* FeW₂O₆ in P1̄, triclinic: r2SCAN+U rigidity modulus 91 GPa, elastic modulus 236 GPa
* AlN in F4̄3m, cubic, temperature: 300: r2SCAN meta-GGA max. principal κ_L (300 K, BTE, r2SCAN) 312.63 W/(m·K), isotopically pure average lattice thermal conductivity at 300 K (r2SCAN, BTE) 312.96 W/(m·K), four-phonon scattering rate of heat-carrying phonons normalized to their total rate at 300 K (Boltzmann equation, r2SCAN functional) 2.0 %, Λ at κ_cum/κ_L = 0.5 (r2SCAN phonon BTE, 300 K) 170.2 nm, a-axis lattice thermal conductivity at 300 K (r2SCAN, phonon BTE) 312.63 W/(m·K), b-axis lattice thermal conductivity at 300 K from the Boltzmann transport equation with r2SCAN 312.63 W/(m·K) [expt.: AlN (wurtzite, P63mc): thermal conductivity 2.85 W/(cm K) (300 K, highest measured value)]
* BaPt in Fm3̄m, cubic: HSE06 hybrid DFT ε_s 27.7
* MoSi in P6̄m2, hexagonal, (112̄1) face: r2SCAN meta-GGA surface energy 2.30 J m-2
* NaBa₄Be₂Zr₂B₆O₁₈ICl₂ in P4₂nm, tetragonal: DFT (PBEsol) total magnetic moment per atom 0.00 μ_B/atom
* AuAlSi2As4 in I-4: r2SCAN meta-GGA formation energy per atom -0.18 eV atom⁻¹
* Ca₂FeOsO₆ in P2₁/c, monoclinic: a learned potential, harmonic, on a structure that the potential relaxed and DFT didn't frequency of the softest zone-centre optic mode with a machine-learning interatomic potential (negative when imaginary) 67 1/cm, ML-potential frequency of the top Gamma-point phonon excluding the LO shift 788 1/cm, lowest cell-doubling zone-boundary phonon frequency (MLIP, imaginary modes shown as negative) 39 1/cm, imaginary soft-mode frequency from an ML potential (most negative value, 0 if none) 0 1/cm, maximum phonon frequency (machine-learning potential) 788 1/cm, first moment of the normalised phonon DOS from a machine-learned potential 340 1/cm
* BaTiO(BO₃)F in P1, triclinic: r2SCAN meta-GGA theoretical direct gap E_g^dir 3.98 eV
* Ti4CP3 in P-3m1: r2SCAN meta-GGA average volume per atom 14.0 A^3/atom
* ScBr2Cl in C2/m: r2SCAN+rVV10 density 3.52 g cm⁻³, signed distance to the hull of all other phases (positive above) 34 meV per atom, cohesive energy 4.23 eV atom⁻¹
* Na6Zn5Mo11N22 in P3m1: r2SCAN+rVV10 energy width ΔE of the transparent range above the lowest plasmon resonance 0.00 eV, width of the hyperbolic energy window 0.58 eV, C* value in CIELAB colour space 4, CIELAB L* 64, a* 0.00, b* value -4
* Ba3Tb4O9 in P21: r2SCAN meta-GGA rigidity modulus 48 GPa, elastic modulus 126 GPa
* Mg15NiO16 in R-3m, temperature: 300: Boltzmann equation in r2SCAN+U r2SCAN+U BTE mode-averaged phonon linewidth normalized by frequency at 300 K 0.76 %
* SrCo₂Ga₃Al₆ in P6/mmm, hexagonal, (202̄1) face, nonmagnetic calculation: r2SCAN meta-GGA WF 4.16 eV
* TiNb₂C₃ in P3̄m1, trigonal: r2SCAN meta-GGA density 6.85 g cm⁻³, signed distance to the hull of all other phases (positive above) 22 meV per atom, cohesive energy 7.49 eV atom⁻¹, N(E_F) 0.29 per eV per atom
* ScTi₂VB₈ in Fmmm, orthorhombic: r2SCAN meta-GGA ρ(300 K) 10.2 μΩ·cm